Compound, Symmetry, Method, Static dielectric constant ε_s (AMSET input), Polar phonon effective energy ħω_eff [meV]
chalcopyrite LiGaTe2, I-42d, phonons at Γ and the response to a field (r²SCAN+rVV10), 9.0, 27
Mg3Hg2Se5, "I-4m2, tetragonal", phonons at Γ and the response to a field (r²SCAN+rVV10), 11.5, 19
LuCuO3, "Pnma, orthorhombic", phonons at Γ and the response to a field (r²SCAN+U), 16.5, 44
chalcopyrite BeSnP2, -, phonons at Γ and the response to a field (r²SCAN+rVV10), 11.7, 40